Calculated properties

1. cubic HfN₄Zr₃ [Pm-3m, no. 221]: GGA-PBEsol resistivity at 300 K of a square wire 8 nm wide 16.9 μΩ cm
2. B1 hafnium(III) nitride: GGA-PBEsol resistivity at 300 K of a square wire 8 nm wide 16.9 μΩ cm
3. Sc5HfN5 [C2/m]: GGA-PBEsol resistivity at 300 K of a square wire 8 nm wide 31.5 μΩ cm
4. tetragonal ErNi₄P₂ [P4₂/mnm, no. 136]: GGA-PBEsol resistivity at 300 K of a square wire 8 nm wide 38.3 μΩ cm
5. orthorhombic HfPd₅ [Cmmm, no. 65]: GGA-PBEsol resistivity at 300 K of a square wire 8 nm wide 27.7 μΩ cm
6. rhombohedral PdRh [R-3m, no. 166]: GGA-PBEsol resistivity at 300 K of a square wire 8 nm wide 14.2 μΩ cm
7. rhombohedral HfN₂Zr [R-3m, no. 166]: GGA-PBEsol resistivity at 300 K of a square wire 8 nm wide 20.8 μΩ cm
8. CaTaN2 [R-3m]: GGA-PBEsol resistivity at 300 K of a square wire 8 nm wide 43.5 μΩ cm
9. La2Pd2In [P4/mbm]: GGA-PBEsol resistivity at 300 K of a square wire 8 nm wide 63.2 μΩ cm
10. tetragonal AsIrLa [I4₁md, no. 109]: GGA-PBEsol resistivity at 300 K of a square wire 8 nm wide 145.4 μΩ cm
11. orthorhombic OTi₃Zn [Cmcm, no. 63]: GGA-PBEsol resistivity at 300 K of a square wire 8 nm wide 29.8 μΩ cm
12. tetragonal dizirconium silicide [I4/mcm, no. 140]: GGA-PBEsol resistivity at 300 K of a square wire 8 nm wide 19.0 μΩ cm